Computed values

- TiNb₂C₂ (space group #71): r2SCAN meta-GGA density of states within about 0.2 eV of the Fermi level 0.447 states/eV per atom, Drude plasma energy (mean over directions) 4.213 eV, resistivity times mean free path, ρλ (mean over directions) 13.52 10⁻¹⁶ Ω m²
- SeTe₂ (space group #1), biaxial ε∥ = -1%, (001) plane: r²SCAN+D3(BJ) volume 31.0 Å³/atom
- Mn₆ZnGaSn₄ (space group #191): optB86b-vdW (remark: doubtful: it includes the strain energy of another functional's geometry) formation energy 0.10 eV/atom
- Y₃CoNi₂ (space group #123): HSE06 hybrid DFT volume 20.3 Å³/atom
- ZrScRh₁₀ (space group #12), under uniaxial strain of -2.25% in the [100] direction, other dimensions fixed: r2SCAN meta-GGA density of states within about 0.4 eV of the Fermi level 1.043 states/eV per atom, energy relative to the unstrained cell 8.172 meV/atom, uniaxial stress, positive in tension -8.287 GPa
- stannite-type Cu₂ZnSnSe₄, biaxial ε∥ = +1%, (110) plane: DFT (PBEsol) computed band gap 0.00 eV; vs observed: unstrained Cu2ZnSnSe4 (kesterite, I-4): band gap 1.0 eV (approximate value)
- In4GaAsSb4 (space group Imm2): PET-OMat-S (machine-learned potential) volume 33.8 Å³/atom
- Mg₃N₂ (space group #167): DFT (PBEsol) lowest optical phonon at the zone centre (negative if imaginary) 220.1 cm⁻¹, mean lattice thermal conductivity at 300 K 14.85 W/(m K), lattice thermal conductivity across the c axis at 300 K 14.44 W/(m K), lattice thermal conductivity along the c axis at 300 K 15.67 W/(m K), mean lattice thermal conductivity at 300 K with a single isotope of each element 15.50 W/(m K)
- Al₂H₅F (space group #5): evGW0@PBEsol computed band gap 5.62 eV
- Li₂TaBiO₆ (space group #146), biaxial ε∥ = +1%, (0001) plane: r2SCAN meta-GGA lowest optical phonon at the zone centre (negative if imaginary) 160.8 cm⁻¹, mean electronic relative permittivity 5.327, long-wavelength refractive index (mean over directions) 2.308, birefringence (extraordinary less ordinary index) 0.069
- Ca₃Zn (space group #221): HSE06 hybrid DFT (remark: without LO-TO splitting) highest zone-center phonon frequency 213 cm-1
- Ti₄SiGe₃Te₄ (space group #121): DFT (PBEsol) highest zone-centre vibration of the computed cell 308.5 cm⁻¹, energy of mixing from TiGeTe and TiSiTe in the P4/nmm structure 6.987 meV/atom
- ZnPSe₂S (space group #2): DD-RSH-CAM computed band gap 2.85 eV
- Ta₂BeNb₃ (space group #166): r2SCAN meta-GGA formation energy 0.15 eV/atom
- Mg2Cd3SSe4 (space group R3m), +1.5% biaxial strain in the (0001) plane: r2SCAN meta-GGA strain normal to the (0001) plane -1.239 %
- InGaAl₂N₄ (space group #121), biaxial ε∥ = -1.2%, (001) plane: PET-OMat-S (machine-learned potential) lowest optical phonon at the zone centre (negative if imaginary) 173.5 cm⁻¹
- Y₂C (space group #164): r²SCAN+D3(BJ)-ATM formation energy -0.44 eV/atom
- Pb₄ZnS₃Se₂ (space group #160), lattice fixed to that of Pb₄CdS₃Se₂: r2SCAN meta-GGA lowest optical phonon at the zone centre (negative if imaginary) -47.98 cm⁻¹
- Mo₄CoP (space group #97): r2SCAN meta-GGA resistivity times mean free path, ρλ (along c) 15.65 10⁻¹⁶ Ω m²
- SrCa2Se3 (space group P-3m1): DFT-LDA formation energy -2.10 eV/atom
- In₄Se₅S (space group #8): GLLB-SC computed smallest direct gap 1.482 eV
- YScOSe2 (space group P4/nmm): DFT (PBEsol) formation energy -2.39 eV/atom
- Cu₂InGaS₄ (space group #82), uniaxially strained by +0.75% along [110]: DFT (PBEsol) volume 19.5 Å³/atom
- NbPt₂Ge₃ (space group #6): r2SCAN meta-GGA density 11.42 g/cm³, mean distance to the nearest neighbour 2.501 Å, lattice constant b 3.660 Å, β of the conventional cell 113.5 °, mean distance from the Nb site to its 7 nearest neighbours 2.723 Å